Computed values

* orthorhombic Ti2Mo5Co [#47], +2% [100] uniaxial strain: DFT (PBEsol) net magnetic moment 0.1 μB per atom
* tetragonal Fe2NiAl3 [#123], same cell size and shape as Fe2IrAl3: HLE17 net magnetic moment 0.7 μB per atom
* ReAu3Cu [C2/c], on the lattice of MnAu3Cu: hybrid DFT (HSE06) net magnetic moment 0.5 μB per atom
* orthorhombic TiFe2B4 [#71], same cell size and shape as TiIr2B4: DFT (PBEsol) net magnetic moment 0.4 μB per atom